rev-vdW-DF2 run on CHCHC adsorbed on Al-terminated θ-CuAl2(001) finished: smallest bond length between C of the adsorbate and Al of the surface = 1.99 Å, longest intra-adsorbate C-C bond length = 1.47 Å, C–H bond length in the adsorbate = 1.10 Å